DFT results

amorphous indium gallium zinc oxide with an atomic ratio of In:Ga:Zn = 2:1:2, O atom (bonded to 1 In, 1 Ga and 3 Zn at 1.95 to 2.46 Å), defect-free, quenched sample 3 by HSE06 on r2SCAN geometries (remark: such values missed their lab check; a learned potential made the glass) => ¹⁷O NMR quadrupolar coupling parameter C_Q 2.73 MHz
amorphous indium gallium zinc oxide with an atomic ratio of In:Ga:Zn = 4:2:3, O atom (bonded to 2 In and 1 Ga; 2.64 Å from the defect) at interstitial H (charge +1; as a hydroxyl; nearest metals Zn at 2.4 Å, Zn at 2.5 Å, Ga at 2.6 Å, In at 2.7 Å and In at 2.8 Å) by HSE06 on r2SCAN geometries (remark: such values missed their lab check; a learned potential made the glass) => ¹⁷O NMR quadrupolar coupling parameter C_Q 5.25 MHz
a-InGaZnO₄ model prepared by cooling at 3 K/ps, O atom (bonded to 2 In, 1 Ga and 1 Zn; to 2 In and 1 Ga without the defect; 3.02 Å from the defect) at interstitial H (charge -1; as a hydroxyl; nearest metals Zn at 2.4 Å, Ga at 2.5 Å, In at 2.6 Å, In at 2.7 Å and Zn at 3.0 Å) by LAK on r2SCAN geometries (remark: such values missed their lab check; a learned potential made the glass; it may ionize in a larger cell; metals trap two of the electrons, and in HSE06 such forms are almost never as stable as charge +1; includes a lasting rearrangement of the glass; the sign means little, as η is near 1) => ¹⁷O NMR quadrupolar coupling parameter C_Q 2.06 MHz
Ga-Zn-O in the amorphous phase (Ga:Zn at. ratio 1:1), O atom (bonded to 2 Ga and 1 Zn; 3.00 Å from the defect) at an O vacancy (charge 0; the missing O was bonded to 1 Ga and 3 Zn; nearest metals Zn at 1.5 Å, Ga at 1.7 Å, Zn at 1.8 Å, Zn at 2.5 Å and Ga at 3.3 Å) by LAK on r2SCAN geometries (remark: such values missed their lab check; a learned potential made the glass) => ¹⁷O NMR quadrupolar coupling parameter C_Q 4.32 MHz
In-Zn-O in the amorphous phase (In:Zn at. ratio 1:3), O atom (bonded to 4 Zn; 2.62 Å from the defect) at interstitial H (charge +1; as a hydroxyl; nearest metals Zn at 2.3 Å, Zn at 2.4 Å, Zn at 2.4 Å, Zn at 2.6 Å and Zn at 2.6 Å) by r2SCAN meta-GGA (remark: such values missed their lab check; a learned potential made the glass) => ¹⁷O NMR quadrupolar coupling parameter C_Q 1.75 MHz, quadrupolar asymmetry parameter η_Q 0.55
In-Zn-O in the amorphous phase (In:Zn at. ratio 1:2), O atom (bonded to 2 In and 2 Zn at 2.02 to 2.16 Å), defect-free, quenched sample 1 by r2SCAN meta-GGA (remark: such values missed their lab check; a learned potential made the glass) => ¹⁷O NMR quadrupolar coupling parameter C_Q 1.74 MHz, quadrupolar asymmetry parameter η_Q 0.61
amorphous In-Ga-Zn oxide (In:Ga:Zn = 5:1:6), O atom (bonded to 4 Zn at 1.93 to 2.10 Å), defect-free, quenched sample 1 by r2SCAN meta-GGA (remark: such values missed their lab check; a learned potential made the glass) => ¹⁷O NMR quadrupolar coupling parameter C_Q 1.25 MHz, quadrupolar asymmetry parameter η_Q 0.50
amorphous In-Ga-Zn oxide (In:Ga:Zn = 2:2:1), O atom (bonded to 1 In, 1 Ga and 1 Zn at 1.88 to 2.08 Å), defect-free, quenched sample 1 by LAK on r2SCAN geometries (remark: such values missed their lab check; a learned potential made the glass) => ¹⁷O NMR quadrupolar coupling parameter C_Q 3.22 MHz
am-Ga₂O₃, O atom (bonded to 3 Ga at 1.83 to 1.97 Å), defect-free, quenched sample 1 by r2SCAN meta-GGA (remark: such values missed their lab check; a learned potential made the glass) => ¹⁷O NMR quadrupolar coupling parameter C_Q 5.43 MHz, quadrupolar asymmetry parameter η_Q 0.40
am-In₂O₃, O atom (bonded to 3 In; 3.26 Å from the defect) at an O vacancy holding two H (charge +2; as one H on metal and a hydroxyl; the missing O was bonded to 4 In; nearest metals In at 2.1 Å, In at 2.5 Å, In at 2.8 Å, In at 2.9 Å and In at 3.5 Å) by HSE06 on r2SCAN geometries (remark: such values missed their lab check; a learned potential made the glass) => ¹⁷O NMR quadrupolar coupling parameter C_Q 4.43 MHz
amorphous indium gallium zinc oxide with an atomic ratio of In:Ga:Zn = 2:1:1, O atom (bonded to 3 In and 1 Ga at 1.85 to 2.33 Å), defect-free, quenched sample 5 by r2SCAN meta-GGA (remark: such values missed their lab check; a learned potential made the glass) => ¹⁷O NMR quadrupolar coupling parameter C_Q -3.43 MHz, quadrupolar asymmetry parameter η_Q 0.33
amorphous In-Ga-Zn oxide (In:Ga:Zn = 1:1:2), O atom (bonded to 1 Ga and 3 Zn; 3.49 Å from the defect) at interstitial H (charge -1; as a hydroxyl; nearest metals Zn at 2.5 Å, In at 2.6 Å, Zn at 2.6 Å, Zn at 2.9 Å and Zn at 3.0 Å) by r2SCAN meta-GGA (remark: such values missed their lab check; a learned potential made the glass; it may ionize in a larger cell; metals trap two of the electrons, and in HSE06 such forms are almost never as stable as charge +1; includes a lasting rearrangement of the glass) => ¹⁷O NMR quadrupolar coupling parameter C_Q 2.58 MHz, quadrupolar asymmetry parameter η_Q 0.71
amorphous In-Ga-Zn oxide (In:Ga:Zn = 1:2:1), O atom (bonded to 1 In, 1 Ga and 2 Zn; 3.75 Å from the defect) at interstitial H (charge +1; as a hydroxyl; nearest metals Zn at 2.4 Å, Zn at 2.5 Å, Zn at 2.7 Å, Ga at 3.1 Å and Ga at 3.1 Å) by HSE06 on r2SCAN geometries (remark: such values missed their lab check; a learned potential made the glass) => ¹⁷O NMR quadrupolar coupling parameter C_Q -2.01 MHz
In-Zn-O in the amorphous phase (In:Zn at. ratio 1:1), O atom (bonded to 4 In; to 3 In without the defect; 2.94 Å from the defect) at interstitial H (charge -1; as a hydroxyl; nearest metals In at 2.6 Å, In at 2.7 Å, In at 2.7 Å, Zn at 2.9 Å and Zn at 3.1 Å) by HSE06 on r2SCAN geometries (remark: such values missed their lab check; a learned potential made the glass; metals trap two of the electrons, and in HSE06 such forms are almost never as stable as charge +1; includes a lasting rearrangement of the glass) => ¹⁷O NMR quadrupolar coupling parameter C_Q -2.80 MHz
amorphous In-Ga-Zn oxide (In:Ga:Zn = 1:3:6), O atom (bonded to 1 In and 2 Zn; to 1 In and 3 Zn without the defect; 3.35 Å from the defect) at an O vacancy (charge +2; the missing O was bonded to 1 Ga and 3 Zn; nearest metals Zn at 2.1 Å, Ga at 2.3 Å, Zn at 2.5 Å, Zn at 2.6 Å and Zn at 3.1 Å) by LAK on r2SCAN geometries (remark: such values missed their lab check; a learned potential made the glass; includes a lasting rearrangement of the glass) => ¹⁷O NMR quadrupolar coupling parameter C_Q 3.60 MHz
amorphous indium gallium zinc oxide with an atomic ratio of In:Ga:Zn = 5:1:3, O atom (bonded to 3 In; to 3 In and 1 Zn without the defect; 3.02 Å from the defect) at interstitial H (charge -1; as a hydroxyl; nearest metals Zn at 2.4 Å, Zn at 2.5 Å, In at 2.5 Å, In at 2.9 Å and In at 3.3 Å) by r2SCAN meta-GGA (remark: such values missed their lab check; a learned potential made the glass; it may ionize in a larger cell; metals trap two of the electrons, and in HSE06 such forms are almost never as stable as charge +1; includes a lasting rearrangement of the glass) => ¹⁷O NMR quadrupolar coupling parameter C_Q 4.66 MHz, quadrupolar asymmetry parameter η_Q 0.24